Formula	Space group	Case	Method	Remark	Defect formation enthalpy ΔH<sub>f</sub> [eV]
ScCoNiGa	F-43m	neutral Sc-on-Ga antisite, 32-atom cell, from the pure elements	HSE06	doubtful: it includes the strain energy of another functional's geometry	1.18